Q: What does HSE06+D3 give for ScOCl (scandium oxychloride) in Pmmn (remark: doubtful)?
A: The hole effective mass mh* harmonically averaged over directions is 0.915 m_e.

Q: What does mBEEF give for a 2D sheet of Ge2O3 in R-3 (1 layer)?
A: The hole effective mass mh* harmonically averaged over directions is 1.247 m_e.

Q: What does DFT-HSE06 give for Cs2Rb2Cd4SbAs3 in I4mm?
A: The hole effective mass mh* harmonically averaged over directions is 0.401 m_e and the CsRbCd2Sb2–CsRbCd2As2 mixing energy (P4mm endmembers as reference) is 9.216 meV per atom.

Task: estimate the vdW-DF result for CsKIn2F6 in R3.
Answer: hole effective mass mh* harmonically averaged over directions 2.124 m_e, G_VRH 8.47 GPa, Young's modulus (Voigt–Reuss–Hill average) 23.24 GPa, maximum zone-centre vibrational frequency of the computational cell 422.6 cm⁻¹, Poisson's ratio (Hill) 0.372 and vL (polycrystal) 3.227 km/s

Task: estimate the r2SCAN+D3(BJ) result for a 2D sheet of WMo2Se4Te2 in Cm (2 layers) (remark: doubtful).
Answer: hole effective mass mh* harmonically averaged over directions 0.604 m_e

Q: What does DFT-r2SCAN give for Sn4Ge4SeSTe6 in Pm (remark: doubtful)?
A: The hole effective mass mh* harmonically averaged over directions is 0.049 m_e.

Q: What does DFT-r2SCAN give for K2TeIBr3 in Fmm2?
A: The hole effective mass mh* harmonically averaged over directions is 2.273 m_e, the G_VRH is 5.54 GPa, the Young's modulus (Voigt–Reuss–Hill average) is 14.28 GPa, the K2TeI4–K2TeBr4 mixing energy (I4/mmm endmembers as reference) is 4.427 meV per atom, the Poisson's ratio (Hill) is 0.288 and the vL (polycrystal) is 2.288 km/s.

Task: estimate the DFT-PBEsol result for Ba3SrTaNbO9 in P3m1 (remark: doubtful).
Answer: hole effective mass mh* harmonically averaged over directions 1.819 m_e

Q: What does MS0 give for Sc2Ag2Cr3WO16 in P-4m2?
A: The hole effective mass mh* harmonically averaged over directions is 2.597 m_e.

Q: What does r2SCAN+rVV10 give for MgPb4S2Se3 in R3m?
A: The hole effective mass mh* harmonically averaged over directions is 0.172 m_e.

Q: What does r2SCAN+rVV10 give for ordered Hf0.5Ti0.5S2 in C2/m?
A: The hole effective mass mh* harmonically averaged over directions is 0.647 m_e.

Task: estimate the rev-vdW-DF2 result for ordered Sn1.5Ge1.5N4 in Imm2.
Answer: hole effective mass mh* harmonically averaged over directions 0.772 m_e

Task: estimate the DFT-PBEsol result for YNbO4 (yttrium niobate) in P2/c.
Answer: hole effective mass mh* harmonically averaged over directions 1.716 m_e, G_VRH 69.94 GPa, Young's modulus (Voigt–Reuss–Hill average) 183.4 GPa, Poisson's ratio (Hill) 0.311 and vL (polycrystal) 6.708 km/s

Task: estimate the vdW-DF result for CaTiIrGa in F-43m (remark: doubtful).
Answer: hole effective mass mh* harmonically averaged over directions 1.018 m_e

Q: What does DFT-r2SCAN give for YMn3Ga4O12 in Im-3 (remark: not the ground state)?
A: The hole effective mass mh* harmonically averaged over directions is 3.716 m_e, the G_VRH is 109.3 GPa, the Young's modulus (Voigt–Reuss–Hill average) is 281.4 GPa, the elastic stiffness c11 is 356.0 GPa, the elastic stiffness c12 is 153.2 GPa and the elastic stiffness c44 is 114.9 GPa.

Task: estimate the DFT-r2SCAN result for YIn5O9 in Cm.
Answer: hole effective mass mh* harmonically averaged over directions 1.308 m_e

Q: What does DFT-r2SCAN give for Hg4Mg8TeS7Se4 in P3m1?
A: The hole effective mass mh* harmonically averaged over directions is 0.314 m_e.

Q: What does MS-PBEl give for Ti3Pt2NiSi3 in P3m1?
A: The hole effective mass mh* harmonically averaged over directions is 2.117 m_e.

Task: estimate the rVV10 result for a 2D sheet of SnSSe in C2/m (2 layers).
Answer: hole effective mass mh* harmonically averaged over directions 0.366 m_e

Q: What does DFT (LDA) give for CsKMg2As2 in P4mm?
A: The hole effective mass mh* harmonically averaged over directions is 0.590 m_e.

Q: What does rVV10 give for a 2D sheet of LiCrBr4 in P2/m (1 layer)?
A: The hole effective mass mh* harmonically averaged over directions is 0.958 m_e and the maximum spin magnetic moment on a single atom is 2.871 μB.

Q: What does DFT-PBEsol give for ScAg2InO4 in P-3m1?
A: The hole effective mass mh* harmonically averaged over directions is 0.694 m_e, the G_VRH is 35.78 GPa, the Young's modulus (Voigt–Reuss–Hill average) is 98.36 GPa, the elastic stiffness c11 is 190.3 GPa and the elastic stiffness c12 is 71.55 GPa.

Task: estimate the DFT-r2SCAN result for Al4SnSiTe2 in I-4.
Answer: hole effective mass mh* harmonically averaged over directions 0.244 m_e, G_VRH 29.59 GPa, Young's modulus (Voigt–Reuss–Hill average) 74.66 GPa, Al2SiTe–Al2SnTe mixing energy (I-42d endmembers as reference) 7.976 meV per atom, Poisson's ratio (Hill) 0.262 and vL (polycrystal) 4.949 km/s

Q: What does DFT (LDA) give for Sc4AlInN6 in Cmmm (remark: doubtful)?
A: The hole effective mass mh* harmonically averaged over directions is 0.349 m_e.

Task: estimate the DFT-PBEsol result for Sr4Zn3HgO8 in R-3m.
Answer: hole effective mass mh* harmonically averaged over directions 1.286 m_e and SrZnO2–SrHgO2 mixing energy (R-3m endmembers as reference) 6.850 meV per atom

Task: estimate the r2SCAN+rVV10 result for LiAgPbMnCl6 in R3.
Answer: hole effective mass mh* harmonically averaged over directions 1.036 m_e, maximum spin magnetic moment on a single atom 4.552 μB and Ag2PbMnCl6–Li2PbMnCl6 mixing energy (R-3 endmembers as reference) 2.688 meV per atom

Q: What does rVV10 give for a 2D sheet of ScSe2 in P-1 (1 layer) (remark: doubtful)?
A: The hole effective mass mh* harmonically averaged over directions is 0.829 m_e.

Task: estimate the AM05 result for BaSrSnGeN4 in I-4.
Answer: hole effective mass mh* harmonically averaged over directions 1.031 m_e and BaSrSn2N4–BaSrGe2N4 mixing energy (I-4 endmembers as reference) 17.08 meV per atom

Q: What does DFT-PBEsol give for KHSe3 in P-1?
A: The hole effective mass mh* harmonically averaged over directions is 0.542 m_e, the G_VRH is 7.43 GPa, the Young's modulus (Voigt–Reuss–Hill average) is 19.11 GPa, the Poisson's ratio (Hill) is 0.286 and the vL (polycrystal) is 2.622 km/s.

Q: What does r2SCAN+rVV10 give for GaAlBAs3 in Cm?
A: The hole effective mass mh* harmonically averaged over directions is 0.196 m_e.

Q: What does DFT-r2SCAN give for KLaCdF6 in P-6 (remark: doubtful)?
A: The hole effective mass mh* harmonically averaged over directions is 7.465 m_e.

Task: estimate the PBEsol+D3(BJ) result for Zn2Si2PSbAs2 in C2.
Answer: hole effective mass mh* harmonically averaged over directions 0.165 m_e and Zn2Si2PAs3–Zn2Si2PSb3 mixing energy (C2 endmembers as reference) 7.368 meV per atom